| Compound | Space group | Method | Result |
|---|---|---|---|
| Ca₄Al₂(CO₃)(OH)₁₂·5H₂O | P1 | r2SCAN+rVV10 | average partial charge on calcium by Bader partitioning 1.63 e; average partial charge on aluminum by Bader partitioning 2.60 e; average partial charge on hydrogen by Bader partitioning 0.60 e; average partial charge on carbon by Bader partitioning 2.34 e; average partial charge on oxygen by Bader partitioning -1.37 e |
| Ga₂Ir₂La | P4/nmm | r²SCAN | 450 nm reflectance 55 %; 550 nm reflectance 54 %; 633 nm reflectance 55 %; 650 nm reflectance 56 % |
| Cr₂Ir₂Ni₅ | P1̄ | r²SCAN | avg. Bader vol. (Cr) 9.7 Å³; avg. Bader vol. (Ni) 10.9 Å³; avg. Bader vol. (Ir) 16.6 Å³ |
| NbO₂₅Ta₉ | I4̄ | r²SCAN | me* (DOS) 3.3 m₀; effective density of states in the conduction band at 300 K 1.5e+20 cm^-3; ΔE to next CB 0.00 eV; valence-band hole effective mass 14 m₀; hole density-of-states effective mass 9.8 m₀; valence band effective density of states Nv at 300 K 7.7e+20 cm^-3 |